First-principles data

With r²SCAN, we obtain for tetragonal CoCuSn (space group I4mm, no. 107) (at 8 GPa) a magnetization M of 0.26 μ_B/atom.